1. second transition state in the aqueous cleavage of the Zr-N bond of Zr(OH)3-NH2 (a cluster model of the oxidised surface of a nitride of Zr) by HF2⁻, 3 further explicit waters, etchant at 1 mol/L, a path on which the metal first binds the new group; at this point: Zr-F forms: ωB97M-V/SMD//B3LYP-D4 Zr(central)–N(leaving) Wiberg index 0.32, partial charge on the central Zr from IAO population analysis 1.73 e, q_IAO(leaving N) -0.80 e, Zr-F Wiberg bond order (forming bond) 0.10
2. first transition state in the aqueous cleavage of the Zr-N bond of ZrF3-NHZr(OH)3 (a cluster model of the oxidised surface of a nitride of Zr) by HF2⁻, 3 further explicit waters, etchant at 1 mol/L, a path on which the metal first binds the new group; at this point: Zr-F forms: ωB97M-V/SMD//B3LYP-D4 Zr(central)–N(leaving) Wiberg index 0.47, partial charge on the central Zr from IAO population analysis 1.88 e, q_IAO(leaving N) -0.98 e, Zr-F Wiberg bond order (forming bond) 0.05